Simulation summary

At the r2SCAN+rVV10 level, Sc<sub>4</sub>C<sub>3</sub>(110) [I-43d] on lithium selenide (110) [Fm-3m] shows a work of separation of 1.49 J/m². According to r²SCAN, trigonal BiSrTeO<sub>6</sub> [P-31c, #163] has an electrons per atom (filled shells, Te 5p) of 1.2, a band centre from the valence band top (filled shells, Te 5p) of -6.17 eV, an electrons per atom (filled shells, O 2p) of 5.0 and a band centre from the valence band top (filled shells, O 2p) of -3.29 eV. At the r2SCAN with HSE06 band edges level, a native aluminum interstitial in monoclinic Al<sub>4</sub>SiO<sub>8</sub> [C2/m, #12] shows a transition level above valence band (+3/+1) of 3.17 eV and a transition level below conduction band (+3/+1) of 3.46 eV. At the r2SCAN+rVV10 level, hexagonal LaO [P6<sub>3</sub>/m, #176] shows a net moment of 0.00 μB/atom.